Computed values

When Te on Si's site in diamond cubic Si in Fd-3m (charge +1, spin 1/2, about Td symmetry, nucleus: Si with 4 Si at 2.36 Å, 4.26 Å from the atom with the most spin, mean of 12 alike) is calculated with r2SCAN on HSE06 geometries (remark: probably depends on the cell's size; sensitive to the k-mesh), the ∫(ρ↑ − ρ↓) dV over the atom's Voronoi cell is 0.002 electrons.

When Cu_2 on α-cristobalite SiO2(101) with 4.9 Cl/nm² (lowest-lying isomer found, unreacted with the support) is calculated with HSE06+D3(BJ)//r2SCAN+rVV10 (remark: the same calculation in r2SCAN+rVV10 missed its lab check), the energy per atom to break the cluster up completely into isolated adatoms on the surface is 1.03 eV, the energy required to detach a single atom from the cluster onto the bare surface as an isolated adatom is 2.07 eV and the mean adsorption energy per atom relative to free atoms (positive = exothermic) is 1.32 eV.